DFT results

Hf4Sb2Te3S8 (space group P3) | r2SCAN+rVV10 | calculated energy gap: 0.2 eV
lithium nickel vanadate (space group Pnma) | r2SCAN+U | ΔEf: -2.1 eV per atom